CoWP (Pnma), (100) surface, 11.6 Å film by PET-OMAD-S (machine-learned potential) → surface energy 3.04 J/m^2
orthorhombic Ni3Ta (001) surface, thickness t = 9.0 Å by r²SCAN → electronic density of states near the Fermi level (within about 0.2 eV) 0.578 states/eV per atom
Co2PtCu (Pmmm) by EAM (force field) → arithmetic mean of the Voigt and Reuss shear moduli 53.02 GPa, modulus of elasticity (Hill average) 144.6 GPa, Poisson's ratio (Voigt–Reuss–Hill average) 0.363, longitudinal sound velocity v_l (polycrystalline) 4.338 km s⁻¹, S-wave velocity of the polycrystalline material 2.011 km s⁻¹, Debye characteristic temperature from elastic data 295.2 K
layered hexagonal AlN (11-20) surface (P63/mmc), thickness t = 9.9 Å by LDA → E_vac − E_CBM 2.99 eV [experiment: AlN (P63mc): electron affinity 1.9 eV]
tetragonal InTe2Tl by BLYP (remark: doubtful: it includes the strain energy of another functional's geometry) → formation energy per atom -0.37 eV atom⁻¹
diamond cubic Si (Fd-3m), (110) surface, 11.6 Å film, hydrogen-capped by GGA-PBEsol → theoretical E_g^dir 0.878 eV [experiment: Si (Fd-3m): smallest direct gap 3.35 eV (298 K, unstrained, E0' transition at zone centre)]
ZrTe2 (P-3m1), sheet, 1 layer by WC → electronic density of states near the Fermi level (within about 0.2 eV) 0.338 states/eV per atom
NiPS3 (C2/m), neutral Ni vacancy defect, supercell of 30 atoms by rVV10 → M_tot per cell 0.000 Bohr magnetons, largest atomic spin magnetic moment 1.151 Bohr magnetons
chalcopyrite CdSnAs2 (I-42d), (110) surface, 4.3 Å film by PBE+D3 → ionization potential 5.18 eV
Ba2BiCl2O4Sb (Amm2), neutral Cl vacancy defect (21-fold site), supercell of 30 atoms by GGA-PBE → M_tot per cell 1 Bohr magnetons, largest atomic spin magnetic moment 0.016 Bohr magnetons
ilmenite NiTiO3 (R-3), (10-11) surface, 8.4 Å film by GGA-PBE → E_vac − E_CBM 5.36 eV
Se (P3121), neutral single vacancy, pure-element reservoirs, 27-atom supercell by LDA (remark: doubtful: it includes the strain energy of another functional's geometry) → E_f 1.44 eV
TiSnSe4 (C2/m), sheet, 2 layers by LDA → WF 5.86 eV
Al2As2GaP (P3m1), neutral Al-on-P antisite, pure-element reservoirs, 24-atom supercell by SevenNet-0 (machine-learned potential) → E_f 2.45 eV
CaY2Te2Se2 (P2/m) by GGA-PBEsol → bulk modulus 39 GPa
Sn2Mo2S7Se (Pm), neutral Sn vacancy (next to 6 S), 24-atom cell, from the pure elements by r2SCAN+rVV10 (remark: doubtful: it includes the strain energy of another functional's geometry) → E_f 1.43 eV
montroydite (HgO), neutral Hg vacancy defect, Hg-rich environment, 32 atoms per supercell by LDA (remark: doubtful: it includes the strain energy of another functional's geometry) → E_f 2.30 eV
AlAs3GaIn (P3m1), neutral Al vacancy defect, pure-element reservoirs, 24-atom supercell by r²SCAN (remark: doubtful: it includes the strain energy of another functional's geometry) → E_f 4.11 eV
Mg8NO7 (Fmmm), near configuration by r²SCAN → d_min(N–N) 2.858 angstrom
BN (Fm-3m) by r²SCAN → theoretical band gap 1.03 eV [experiment: BN (hexagonal, P63/mmc): band gap 6.4 eV (approximate)]
ordered InP0.5As0.5 (P-4m2) by GGA-PBE → stiffness matrix element C44 36.22 GPa, Poisson's ratio (Voigt–Reuss–Hill average) 0.279, longitudinal sound velocity v_l (polycrystalline) 4.255 km s⁻¹, S-wave velocity of the polycrystalline material 2.354 km s⁻¹, Debye characteristic temperature from elastic data 257.2 K
YBiAlGaO6 (R3) by MACE-MPA-0 (machine-learned potential) → formation energy per atom -2.52 eV atom⁻¹
N2OSiTi (Cc) by GGA-PBEsol → unit cell dimension a 9.548 angstrom, unit-cell parameter b 5.806 angstrom, lattice parameter c 5.087 angstrom, volumetric mass density 2.825 g/cm^3, average nearest-neighbour interatomic distance 1.710 angstrom, angle between the a and c axes of the conventional cell 90.11 °
Cu2CoSnS4 (I-42m), Fe substituting for Co, 1 in 4 by r2SCAN+rVV10 → M_tot per cell 1 Bohr magnetons, largest atomic spin magnetic moment 3.197 Bohr magnetons